| Compound | Case | Theory | Remark | min E_seg vs. substitutional solute in bulk RuAl (E_seg < 0: segregation favored) [eV] |
|---|---|---|---|---|
| P replacing Al at the Σ9 (221) symmetric tilt boundary about [1-10] in CsCl-type RuAl | areal solute density 1/0.80 nm⁻² | DFT (PBEsol) | not checked against measurements | -0.59 |